Computed values

low-density amorphous structure of InGaZnO$_4$ at 5.24 grams per cubic centimetre, O atom (bonded to 2 In and 1 Ga; 2.79 Å from the defect) at an O vacancy (charge 0; the missing O was bonded to 2 Ga and 1 Zn; nearest metals Ga at 1.4 Å, Ga at 1.6 Å, Zn at 2.2 Å, Ga at 3.3 Å and In at 3.3 Å)
functional: HSE06 on r2SCAN geometries
remark: such values missed their lab check; a learned potential made the glass
oxygen-17 quadrupolar coupling C_Q: 5.71 MHz